Computed values

formula  case  theory  number of gauche defects in the tails [per cell]  average number of molecule–surface bonds [per molecule]  mean bond length between adsorbate O and surface Cu [angstrom]
clean copper (100) surface  ordered monolayer of the phosphonic acid C4H11O3P (R-PO(OH)2 → RPO3* + H2, R = butyl), coverage 5.26 molecules nm⁻², 2 per surface cell  rev-vdW-DF2  0  4.5  2.02